Calculated properties

## Ta2O5 (space group C2/m)
DFT (r2SCAN) results
bulk/shear modulus ratio: 3.39
longitudinal speed of sound: 6.29 km s⁻¹
shear-wave speed cs: 2.90 km s⁻¹
Debye sound velocity vD: 3.26 km s⁻¹
ΘD: 405 K
minimum lattice thermal conductivity κ_min: 1.2 W m⁻¹ K⁻¹
experiment: Ta2O5 (phase not stated): longitudinal speed of sound 4.8 km/s (textured polycrystalline sputtered film), transverse speed of sound 2.6 km/s (textured sputtered film, surface acoustic waves)

## Co13Ni2 (space group P-1, no. 2)
DFT (r2SCAN) results
remark: metallic, and in good metals electrons carry most of the heat
bulk/shear modulus ratio: 2.37
longitudinal speed of sound: 6.00 km s⁻¹
shear-wave speed cs: 3.12 km s⁻¹
Debye sound velocity vD: 3.49 km s⁻¹
ΘD: 467 K
minimum lattice thermal conductivity κ_min: 1.4 W m⁻¹ K⁻¹